- Ru in place of Al at the Σ = 7 (321) symmetric tilt grain boundary (tilt axis [-111]) in CsCl-type NiAl, substituting on the most open Al site, one solute atom per 0.92 nm²: DFT (r2SCAN) (remark: not checked against measurements) segregation energy from a substitutional site in bulk NiAl (negative if bound) -0.62 eV
- manganese substituted for nickel at the coincidence-site-lattice (CSL) interface of NiAl(110) and Ru(0001), substituting for Ni 1.3 Å from the interface plane, one solute atom per 0.93 nm², matched at 8:15 surface cells, rotated by 30°, Ru strained by -0.2% and -2.2%: DFT (r2SCAN) (remark: not checked against measurements; an idealized interface, with no sites tried inside the Ru) segregation energy from a substitutional site in bulk NiAl (negative if bound) -0.73 eV
- magnesium substituted for nickel at the coincidence interface of NiAl(110) and oxygen-terminated alpha-quartz SiO2(0001), one solute atom per 1.74 nm², matched at 15:8 surface cells, rotated by 30°, SiO2 strained by 2.9% and 0.8%: DFT (r2SCAN) (remark: not checked against measurements; an idealized interface, with no sites tried inside the SiO2; the partner has distorted; the solute relaxes over 1 Å off that site) segregation energy from a substitutional site in bulk NiAl (negative if bound) (most stable site) -3.38 eV